{"compound": "ordered CuIn0.25Ga0.25Al0.5S2", "space_group": "Amm2", "system": "+2% axial strain in the [100] direction", "method": "SevenNet-l3i5 (machine-learned potential)", "strain energy [meV per atom]": 2.065, "uniaxial stress σ (positive in tension) [GPa]": 1.708}